r²SCAN predicts that Nb on Al's site in ScAl7N8 (space group Cm) (an ordered alloy, on the 2a site with 4 N neighbours at a mean 1.91 Å) (remark: the spin is unsure) has a Nb local moment for q = 0 (PAW sphere) of 1.24 μ_B and a Nb local moment for q = -1 (PAW sphere) of 0.57 μ_B. r²SCAN predicts that substitutional Nb on the Mg site (Nb$_\text{Mg}$) in ordered Mg$_{0.125}$Zn$_{0.875}$Se (space group F-43m, no. 216) (chemically ordered alloy) (remark: the spin is unsure) has a Nb local moment for q = 0 (PAW sphere) of 1.88 μ_B.